First-principles data

We ran DFT-PBEsol on intermetallic CoPdAu2Ni3 (Imm2) and found that its magnetic moment is 0.52 μ_B/atom. We ran PET-MAD-S 1.6 (machine-learned potential) on intermetallic NbMoW12Al2 (C2/m) and found that its Hill shear modulus is 105.7 GPa, its aggregate Young's modulus Y (VRH) is 273.7 GPa, its max. Γ phonon freq. (computed cell) is 296.2 cm^-1, its energy of mixing ΔE_mix (reference states: MoW6Al and NbW6Al, both in space group R-3m) is 0.307 meV per atom, its isotropic Poisson ratio (VRH) is 0.295 and its polycrystalline longitudinal sound velocity is 4.765 km s⁻¹. We ran vdW-DF-cx on YRuPbSi (yttrium ruthenium lead silicide) (P21/m) and found that its N(E) within ~0.4 eV of EF is 0.381 states/eV per atom. We ran HISS on the (010) double perovskite Ca2AlNbO6 surface (10.8 Å slab) and found that its conduction band minimum below the vacuum level is 2.33 eV.